scalar-relativistic LDA predicts that an isolated system of one neutral manganese atom and one neutral thallium atom (lowest state found, impact parameter b = 0, vs. E_cm) (remark: not checked against measurements) has a distance of closest approach at 300 eV of 0.884 Å, a distance of closest approach at 1000 eV of 0.655 Å and a distance of closest approach at 3000 eV of 0.4744 Å.
r2SCAN + Boltzmann transport with a constant relaxation time gives Zr5Ni4Al (space group P4/m) (r2SCAN structure) (remark: this method missed its lab check on Hall coefficients for a constant mean free path) an initial slope dρ_H/dB of the ordinary Hall resistivity for B ∥ a at 295 K (negative if electron-like) of 2.95 ×10⁻¹⁰ m³/C, an ordinary weak-field Hall coefficient at 295 K with the field along the c axis (negative for electron-like carriers) of 3.79 ×10⁻¹⁰ m³/C and an ordinary Hall effect (OHE) coefficient averaged over orientations at 295 K (weak field, negative for electrons) of 3.23 ×10⁻¹⁰ m³/C.
a mean-field microkinetic model on r2SCAN+rVV10//rev-vdW-DF2 (worse than guessing on published processes) gives thermal Ir ALD (precursor: Ir(COD)Cp, reactant: N2H4, substrate: Ir(111)) (doses: 10 Pa for 2 s then 100 Pa for 10 s, with 5 s purges, cod: 1,5-cyclooctadiene) (remark: this model missed its lab check; the model has no sink for the precursor's carbon, so any that stays limits growth; no growth of Ir, with solid C favoured; that may be false, as this functional puts deposition too far uphill) a net Ir deposition per ALD cycle at 200 °C of 0.00 atoms/nm².
TASK on r2SCAN geometries gives Si3Ge (P-4m2) with a substitutional Ga concentration of 3.8×10²⁰/cm³ (3.12% of Ge lattice sites) (neutral dopants arranged periodically in an ordered alloy, fixed undoped r2SCAN cell, without spin-orbit interaction) (remark: not checked against measurements) a v_doped/v_undoped (band velocity at the Fermi surface, supercell folding corrected) of 0.98, an unfolded-band spectral weight at k_F of 93 %, a Ga contribution to the band at the Fermi level of 3.5 % and a Fermi-surface band character from the original atom on the dopant site, before substitution of 1.1 %.
DFT-r2SCAN predicts that the Al surface vacancy on Al/Sc-terminated L1_2-Al3Sc(100) (ideal bulk truncation, energetically most favorable termination) (remark: not checked against measurements; uses lower magnetic states in which it wasn't relaxed) has an effective formation energy, measured from the perfectly stoichiometric bulk crystal at 300 °C of 1.12 eV.
rev-vdW-DF2 gives Fe_i (intralayer) in free-standing monolayer 2H-WSe2 (remark: the same atoms are lower as another defect; such values missed their lab check) a (0/−1) defect level above the top of the valence band of 1.04 eV, a (0/−1) defect level below the bottom of the conduction band of 0.56 eV and a vacuum-aligned ε(0/-1) of -4.28 eV.
B3LYP-D4/C-PCM gives the third transition state in the aqueous cleavage of the Ge-H bond of Ge(GeH3)(OH)2-H (a cluster model of germanium) by F⁻ (3 further explicit waters, etchant at 1 mol/L, associative path; at this point: 2 H transfers) a Ge–H distance to the leaving group of 3.667 Å and a magnitude of the unstable-mode frequency of 1109 cm-1.
r2SCAN+rVV10 gives H2S on AlN(10-10) capped by one F per surface Al and one H per surface N (coverage 1.08 × 10¹⁴ cm⁻², molecular state) a N-H(surf)···S hydrogen bond length (shortest, H···S) of 2.55 Å and a largest change in sulfur-hydrogen bond length on adsorption of 0.003 Å.